DFT results

crystal	space group	method	result
monoclinic disodium phosphite	P2_1/c, no. 14	r2SCAN	m_e* at 11° from c 0.95 m0; effective mass of conduction electrons along a direction inclined 11° to the reciprocal lattice vector a* 2.2 m0; conduction-band effective mass along b 5.6 m0
Cs2Se3	Cmc21	r2SCAN+rVV10	a-axis electron effective mass 0.28 m0; electron m* (∥ c) 0.52 m0; conduction-band effective mass along b 3.4 m0
orthorhombic C3H6P2O3	Pmn2_1, no. 31	r2SCAN+rVV10	electron m* (∥ c) 2.1 m0; a-axis electron effective mass 2.9 m0; conduction-band effective mass along b 3.1 m0
rhombohedral LiPaNS	R-3m, no. 166	r2SCAN	electron effective mass in the ab plane 3.0 m0; electron m* (∥ c) 23 m0
BaGaGeH	P3m1	r2SCAN	electron effective mass in the ab plane 0.037 m0; electron m* (∥ c) 0.40 m0
Cd2ZnSnF8	Cmmm	r2SCAN	electron m* (∥ c) 0.78 m0; a-axis electron effective mass 0.85 m0; conduction-band effective mass along b 0.86 m0
monoclinic RbIn(SO4)2	C2/m, no. 12	r2SCAN	conduction-band effective mass along b 0.48 m0; effective mass m_n* for electrons 8° away from the a axis 0.89 m0; electron effective mass along a direction 8° from the reciprocal axis c* 1.3 m0
orthorhombic BaMnO2At	Cmcm, no. 63	r2SCAN+U+rVV10	electron m* (∥ c) 1.0 m0; a-axis electron effective mass 7.7 m0; conduction-band effective mass along b 48 m0
orthorhombic EuReH9	Cmcm, no. 63	r2SCAN	electron m* (∥ c) 0.62 m0; conduction-band effective mass along b 1.0 m0; a-axis electron effective mass 1.8 m0
triclinic C11H11N3O	P-1, no. 2	r2SCAN+rVV10	electron effective mass along a direction 12° from [1−11] 1.3 m0; electron effective mass along a direction 17° from [10−1] 5.0 m0; electron effective mass along a direction 13° from [011] 10 m0
monoclinic Ca10VO4(PO4)5F2	Pm, no. 6	r2SCAN	conduction-band effective mass along b 46 m0
monoclinic Rb6HCl5	C2/m, no. 12	r2SCAN+rVV10	electron effective mass along a direction 5° from [10−1] 1.0 m0; electron effective mass along a direction 5° from [101] 1.0 m0; conduction-band effective mass along b 1.1 m0
rhombohedral CrSiSe3	R-3, no. 148	r2SCAN+rVV10	electron effective mass in the ab plane 0.82 m0; electron m* (∥ c) 3.1 m0
triclinic C15H12CoN6O3	P-1, no. 2	r2SCAN+rVV10	electron effective mass along a direction 2° from [1−10] 7.4 m0
NiV2O6·4H2O	C2/c	r2SCAN+U	electron m* (∥ c) 3.8 m0; conduction-band effective mass along b 29 m0; conduction-band effective mass along the bc-plane normal 34 m0
tetragonal Fr2NiBr5	I4mm, no. 107	r2SCAN+U+rVV10	electron effective mass in the ab plane 1.8 m0; electron m* (∥ c) 34 m0
triclinic C16H10FNOS	P-1, no. 2	r2SCAN+rVV10	conduction-band effective mass at 6° to the b direction 1.4 m0; effective mass of conduction electrons along a direction inclined 8° to the reciprocal lattice vector a* 6.9 m0; m_e* at 7° from c 16 m0
C11H14ClNO	P-1	r2SCAN+rVV10	effective mass m_n* for electrons 8° away from the a axis 2.4 m0; conduction-band effective mass at 17° to the b direction 5.0 m0; electron effective mass along a direction 16° from the reciprocal axis c* 7.6 m0
monoclinic CuHPO3·2H2O	P2_1/c, no. 14	r2SCAN+rVV10	electron m* (∥ c) 7.8 m0
triclinic MgRu2O8	P1, no. 1	r2SCAN+rVV10	electron effective mass along a direction 19° from the reciprocal axis c* 2.5 m0; effective mass of conduction electrons along a direction inclined 29° to the reciprocal lattice vector a* 7.0 m0; conduction-band effective mass at 35° to the b direction 35 m0
CeOI	P4/nmm	r2SCAN+rVV10	electron effective mass in the ab plane 1.7 m0
monoclinic diamminenickel(II) chloride	C2/m, no. 12	r2SCAN+U+rVV10	electron m* (∥ c) 2.1 m0; conduction-band effective mass along b 9.5 m0
tetragonal Ba4TeSe3	I4/mmm, no. 139	r2SCAN+rVV10	electron effective mass in the ab plane 0.37 m0; electron m* (∥ c) 0.54 m0
Sr2Zr7O16	R-3	r2SCAN	electron effective mass in the ab plane 7.0 m0; electron m* (∥ c) 1.8 m0
trigonal CsLiPbCl6	P312, no. 149	r2SCAN+rVV10	electron effective mass in the ab plane 2.1 m0; electron m* (∥ c) 2.0 m0
C12H10CrO6	P21	r2SCAN+rVV10	conduction-band effective mass along b 7.1 m0; effective mass of conduction electrons along a direction inclined 7° to the reciprocal lattice vector a* 29 m0
SrNi2Te3O8Cl2	P21/c	r2SCAN+U+rVV10	m_e* at 3° from c 2.7 m0; conduction-band effective mass along b 8.0 m0; effective mass of conduction electrons along a direction inclined 3° to the reciprocal lattice vector a* 12 m0
triclinic vanadium dioxyfluoride	P1, no. 1	r2SCAN	effective mass of electrons in the [011] direction 0.72 m0; effective mass of conduction electrons along a direction inclined 17° to the reciprocal lattice vector a* 4.1 m0
orthorhombic BaCl2·H2O	Pnma, no. 62	r2SCAN	conduction-band effective mass along b 0.42 m0; electron m* (∥ c) 0.48 m0; a-axis electron effective mass 0.48 m0
rhombohedral InIrSe3	R-3, no. 148	r2SCAN	electron effective mass in the ab plane 0.42 m0; electron m* (∥ c) 0.46 m0
monoclinic CuInZrS3	P2_1/m, no. 11	r2SCAN	conduction-band effective mass along b 0.53 m0; effective mass of conduction electrons along a direction inclined 4° to the reciprocal lattice vector a* 0.83 m0; m_e* at 4° from c 2.3 m0
BaHf(PO4)2	C2/m	r2SCAN	conduction-band effective mass along b 0.84 m0; electron effective mass along a direction 9° from the reciprocal axis c* 1.5 m0; effective mass m_n* for electrons 9° away from the a axis 5.4 m0